Computed values

Calculations on splitting of chemisorbed CoH(PF₃)₂ into adsorbed Co(PF₃)₂ and a hydrogen adatom on Si-terminated CoSi₂(111) with rev-vdW-DF2 yield a cobalt-hydrogen distance in the activated complex (bond being broken) of 2.35 angstrom, a ν_imag of the transition state (magnitude, slab frozen) of 356 cm^-1, a net Bader charge of the adsorbate at the transition state of -0.34 e and an E_ZPE(TS) − E_ZPE(IS) of -0.02 eV.